Calculated properties

When a substitutional Cu impurity at the Ga site (Cu_Ga) in ordered Ga0.5Al0.5Sb [P-4m2] (ordered compound, μ_i set to the pure elements) is calculated with r2SCAN+rVV10 with HSE06 band edges (remark: not checked against measurements), the energy of defect formation with the Fermi level at the gap centre is 1.51 eV and the equilibrium charge state for a mid-gap Fermi level is -2 e.
We ran ωB97M-V//ωB97X-D3(BJ) on gaseous Ni(OH)(dmap) (name: (1-dimethylamino-2-propoxo)(hydroxo)nickel) and found that its Ni(3d) character of the attached electron's orbital at the anion's equilibrium geometry is 90 %, its O(2p) character of the attached electron's orbital at the anion's equilibrium geometry is 8 % and its root-mean-square (RMS) radius of the orbital occupied by the extra electron in the geometry-optimized anion is 1.0 angstrom.
We ran r2SCAN+rVV10 on wurtzite Al0.75Sc0.25N with Mg on 8.33% of the cation sites and Hf on 8.33% of the cation sites (stress-free, one quasi-random Al28Sc12Hf4Mg4N48 cell, uniform polarization reversal through the layered hexagonal structure) and found that its transition-state cell volume normalised by the number of cation sites is 22.53 Å3, its c/a ratio at the transition state is 1.293 and its theoretical band gap E_g (at the transition state) is 2.0 eV.
When one impact of a neutral 50 eV Ne atom on fluorinated (-111) facet of m-HfO2 carrying 18.3 F per nm² (perpendicular impact on a slab at 0 K, lateral offsets of 1.14 Å from F lying 1.0 Å above the uppermost host atom and 1.30 Å from Hf lying 0.5 Å below it, depth positive below that atom) is calculated with r2SCAN molecular dynamics (remark: one trajectory, not a mean), the projectile depth at 435 fs is 1.06 angstrom.
When rock salt ZnO with Mn on 25% of the cation sites (stress-free, one quasi-random Zn36Mn12O48 cell) is calculated with LDA (remark: not checked against measurements), the lattice constant a is 4.250 angstrom.
We ran r2SCAN+rVV10 on monoclinic P21/c Hf0.5Zr0.5O2 co-doped with Si (3.12%) and Ce (3.12%) on the cation sublattice (no applied stress, one SQS realization with cell contents Hf15Zr15SiCeO64) (remark: not checked against measurements) and found that its average high-frequency dielectric constant ε_∞ is 4.72.
We ran rev-vdW-DF2//r2SCAN+rVV10 on the reaction O-H* + Ir(EtCp)(cod) → O-Ir(cod)* + EtCpH (first ligand exchange; cod = 1,5-cyclooctadiene) on SiO2(101) surface (α-cristobalite) bearing 4.9 OH/nm² as single silanols (surface cell area 1.63 nm²) (remark: r2SCAN+rVV10 missed its lab check on barriers; the path ends above the lowest product, and the step's own rise may be far lower; the saddle may be that of another motion) and found that its overall energy barrier including desorption (largest rise from any state to a later one) is 2.28 eV.
We ran HSE06 ΔSCF on r2SCAN geometries on a substitutional Pd impurity at the Ga site (Pd_Ga) in GaP (charge -3, atom: P with 3 Ga at 2.30 Å and 1 Pd at 2.31 Å, 2.3 Å from the defect) (remark: such values missed their lab check, which had only other elements; one k-point can split like atoms by about 0.3 eV) and found that its P 2p core-level binding energy shift from the defect-free crystal is -1.40 eV.
We ran HSE06 on r2SCAN geometries on a Ga atom (bonded to 5 O; 3.73 Å from the defect) at interstitial H (charge -1; as H on metal; nearest metals Ga at 1.6 Å, Ga at 2.5 Å, Zn at 2.6 Å, Ga at 2.9 Å and Ga at 3.1 Å) in amorphous Ga-Zn oxide (Ga:Zn = 2:1) (remark: such values missed their lab check; a learned potential made the glass; usually not the lowest form at this charge) and found that its gallium-71 quadrupolar coupling C_Q is -16.3 MHz.
When a Ga atom (bonded to 4 O at 1.83 to 1.91 Å) (the lower in coupling of 2 such) in amorphous In-Ga-Zn oxide (In:Ga:Zn = 1:1:2) (defect-free, quenched sample 8) is calculated with HSE06 on r2SCAN geometries (remark: such values missed their lab check; a learned potential made the glass), the gallium-71 quadrupolar coupling C_Q is -10.7 MHz.
We ran RPBE on a vacant oxygen site near the boundary between amorphous SiO2 and the (-201) face of β-phase Ga2O3 (5.1 Å into the amorphous SiO2 from interface 1, total charge 0, reaction: Si-Si + HF → Si-F + H-Si) (remark: one path at one site in one model; an end point may not be fully relaxed; not checked against measurements) and found that its activation energy of the forward reaction is 1.07 eV, its energy of the transition state relative to the final state is 2.57 eV and its reaction energy (negative = exothermic) is -1.50 eV.
We ran rev-vdW-DF2//r2SCAN+rVV10 on the reaction OH* + N2H4 → NHNH2* + H2O (surface group's replacement) on hydroxylated β-Ga2O3(010) surface (5.8 terminal OH nm⁻², 5.8 bridging OH nm⁻²) (surface cell area 1.37 nm²) (remark: not checked against measurements) and found that its energy of adsorption before reaction, with negative values for bound states is -1.36 eV, its ΔE_rxn from the separated reactants to the separated products is 0.66 eV, its energy of the separated products relative to the separated reactants, at the best site found is 0.08 eV, its energy change from separated reactants to products still adsorbed on the surface is -0.30 eV and its E_des (product) is 0.95 eV.
We ran HSE06 on a Si–Te defect pair (Si_Al–Te_As) in AlAs (lowest-energy structure taken separately for each charge) (remark: the pair may not be bound; not checked against measurements) and found that its min eig(P_ij), elastic dipole tensor, q = +2, E_F − E_VBM = 0 (positive for expansion) is 3.7 eV, its elastic dipole P_mid (intermediate eigenvalue, positive for outward expansion of the crystal), charge +2, E_F = VBM is 3.7 eV and its maximum eigenvalue of the elastic dipole tensor P_ij for q = +2 and E_F = E_VBM (positive = expansive) is 4.6 eV.
When the reaction ScCp3* → ScCp2* + (Cp)* on Al/Sc-terminated Al3Sc(111) precovered with 2.5 (Cp) per nm² (2.03 nm² cell) is calculated with r2SCAN+rVV10//rev-vdW-DF2 (remark: the same calculation in rev-vdW-DF2 missed its lab check on clean surfaces' barriers; any barrier to entering the layer is left out; only an estimate, as no saddle converged), the saddle-point energy with respect to the gaseous reactant is -0.05 eV.
We ran LC-ωPBE-D3(BJ)/SMD//B3LYP-D4 on anionic HF2⁻ cleavage of the Sn-O bond of the Sn(CH3)2(OH)-OSn(OH)2CH3 cluster (tin-oxo resist model) in water (3 additional explicit water molecules, 1 M etchant, pathway in which the metal first binds the incoming group) (remark: this method missed its lab check; includes the metal's uptake of water; the metal may hold too few waters; forms with a further bridge, which can be much lower, were left out) and found that its Gibbs free energy of the reactant complex relative to the separated reactants at 25 °C is 10.9 kJ mol⁻¹, its ΔG‡(TS1) vs. separated reactants (Sn–F formation + H transfer, 25 °C) is 16.0 kJ mol⁻¹, its free energy of intermediate 1 (bond not yet cleaved, new ligand other than water bound to the metal) at 25 °C with respect to the separated reactants is -14.7 kJ mol⁻¹, its Gibbs free energy of the second intermediate (bond intact, new non-water ligand on the metal) relative to the separated reactants at 25 °C is -35.0 kJ mol⁻¹, its TS3 Gibbs energy vs. free reactants (2 H transfers, 25 °C) is 6.4 kJ mol⁻¹ and its G_rel of intermediate 3 (bond intact, new non-H2O ligand on metal, zero at separated reactants, 25 °C) is -32.4 kJ mol⁻¹.
We ran DD-r2SCAN on a substitutional Ni impurity at the Y site (Ni_Y) in bixbyite Y2O3 (Y site, CN = 6 (O), d_avg = 2.28 Å, M = 0 μB (q = +1), 1 μB (q = 0)) (remark: the host also self-traps holes; such values missed their lab check) and found that its vertical emission energy for radiative capture of a hole by the defect in charge state 0 is 0.41 eV and its vertical optical ionization energy, hole to the valence band, initial charge state +1 is 2.52 eV.
When GaSb [F-43m] (under uniaxial tension along [221], all other stress components relaxed) is calculated with r2SCAN, the bond distance r_Ga–Sb (bond with the largest elongation, ε_tensile = 12.5%) is 2.868 angstrom, the bond distance r_Ga–Sb (bond with the largest elongation, ε_tensile = 15%) is 2.922 angstrom, the bond distance r_Ga–Sb (bond with the largest elongation, ε_tensile = 17.5%) is 2.979 angstrom, the bond distance r_Ga–Sb (bond with the largest elongation, ε_tensile = 20%) is 3.057 angstrom, the bond distance r_Ga–Sb (bond with the largest elongation, ε_tensile = 21.2%) is 3.086 angstrom and the bond distance r_Ga–Sb (bond with the largest elongation, ε_tensile = 22.5%) is 3.186 angstrom.
We ran HSE06 on a substitutional Au impurity at the La site (Au_La) in A-type La2O3 (remark: the carriers may be the host's own; a charge may not be stable) and found that its zero-phonon line for electron capture in charge state +3 is 4.44 eV, its lattice relaxation energy for electron capture by the +3 charge state is 1.31 eV, its average phonon energy for electron capture in charge state +3 is 92 meV, its S (Huang–Rhys, lower bound) for e⁻ capture at q = +3 is 14.3, its classical electron capture barrier ΔE_b (initial charge +3) is 1.87 eV and its PL peak position for radiative electron capture by the +3 charge state is 3.13 eV.
We ran transition-state theory with Eckart tunneling on ωB97M-V//ωB97X-D3(BJ) on the reaction of GeCl2F2 with HF to form GeClF3 and HCl in the gas phase (remark: this method missed its lab check on rates) and found that its log10(k_∞/cm³ molecule⁻¹ s⁻¹) at 100 °C is -26.4, its log10(k_∞/cm³ molecule⁻¹ s⁻¹) at 200 °C is -23.6, its log10(k_∞/cm³ molecule⁻¹ s⁻¹) at 300 °C is -21.7 and its log10(k_∞/cm³ molecule⁻¹ s⁻¹) at 400 °C is -20.4.
We ran r2SCAN on an O atom (bonded to 4 In at 2.12 to 2.38 Å) (the lower in coupling of 2 such) in amorphous In-Zn oxide (In:Zn = 5:1) (defect-free, quenched sample 7) (remark: such values missed their lab check; a learned potential made the glass) and found that its C_Q (e²qQ/h) of ¹⁷O is -2.58 MHz and its η_Q is 0.88.
When an O atom (bonded to 3 Ga; 3.65 Å from the defect) at interstitial H (charge +1; as a hydroxyl; nearest metals Ga at 2.4 Å, Ga at 2.5 Å, In at 2.5 Å, Ga at 2.7 Å and Ga at 3.3 Å) in amorphous oxide of In and Ga in the atomic ratio 1:5 is calculated with HSE06 on r2SCAN geometries (remark: such values missed their lab check; a learned potential made the glass), the C_Q (e²qQ/h) of ¹⁷O is 5.15 MHz.
When an N atom (bonded to 2 C and Si, and to Si of the surface) of intact adsorbed SiMe2(NMe2)2 on (100)-oriented Si0.5Ge0.5 with a bare surface (tilted dimers, p(2×2) superstructure) (adsorbed at an areal density of 0.82/nm²) is calculated with PBEsol ΔSCF on r2SCAN+rVV10 geometries (remark: not checked against measurements; one random arrangement of the alloy; at best metastable, as a reacted form is lower), the change in N 1s binding energy from that of N bonded to one Si and 2 C in bis(dimethylamino)dimethylsilane vapour is 1.33 eV.
We ran r2SCAN on a Zn atom (bonded to 5 O; to 4 O without the defect; 3.13 Å from the defect) at an O vacancy (charge 0; the missing O was bonded to 2 Ga and 1 Zn; nearest metals Ga at 1.3 Å, Ga at 1.5 Å, Zn at 3.1 Å, Ga at 3.9 Å and In at 3.9 Å) in amorphous InGaZnO4 of low density (5.24 g/cm³) (remark: such values missed their lab check; a learned potential made the glass) and found that its ⁶⁷Zn quadrupolar coupling constant C_Q is -25.1 MHz and its η_Q is 0.67.
We ran rev-vdW-DF2 on C2H5 adsorbed on Ir(111) with an F precoverage of 11.6 nm⁻² (1.03 nm² surface supercell) (remark: this method missed its lab check on clean surfaces) and found that its formation energy relative to CH4(g) and H2(g) is 0.16 eV and its adsorption energy relative to that on the clean surface (positive = destabilized) is -0.62 eV.